Computed values

Within r²SCAN, for the best-conducting or the mean polarisation, CaScBi [I4/mmm] (remark: above a zero of ε1 at 0.72 eV that is too damped to count) is found to have a lowest plasmon energy (best-conducting or mean polarization) of 12.61 eV.

HoNiCu4 [P-6m2] was studied in r²SCAN, for the best-conducting or the mean polarisation (remark: above a zero of ε1 at 4.35 eV that is too damped to count), where its lowest plasmon energy (best-conducting or mean polarization) equals 12.92 eV.